With r2SCAN meta-GGA, we obtain for La6 Rh1 Ru1 [No. 148] a mean Bader charge on lanthanum atoms of 0.69 e, a mean Bader charge on ruthenium atoms of -2.13 e and a mean Bader charge on rhodium atoms of -2.04 e.
With r2SCAN+rVV10 shifted to the HSE06 gap, we obtain for CsCmPo2 [No. 166] a calculated blueshift of the absorption onset from the bandgap of 0.17 eV, a direct absorption onset at α = 10 μm⁻¹ of 2.49 eV, an optical absorption coefficient for vertical transitions at a wavelength of 589 nm of 3.6 per μm and an ideal solar cell efficiency for a 0.5 μm thick absorber with direct absorption only of 22.4 %.
Calculations on K4Ca(CN2)3 [Im-3m] with r2SCAN meta-GGA yield an electron density-of-states effective mass of 5.9 mₑ, an effective conduction band density of states (300 K) of 3.6e+20 cm⁻³, an energy distance from the lowest conduction band to the next of 0.00 eV, a mh of 1.7 mₑ, a hole DOS mass mdh of 3.3 mₑ and a NV (300 K) of 1.5e+20 cm⁻³.
Calculations on Cl8 Pb2 Ru1 [No. 12] with r2SCAN+rVV10 shifted to the HSE06 gap yield a real part of the refractive index for E ∥ b at 589 nm of 1.99, an index of refraction at 589 nm along a principal axis tilted 9° from a of 2.10 and an index of refraction at 589 nm almost perpendicular to the ab-plane of 2.45.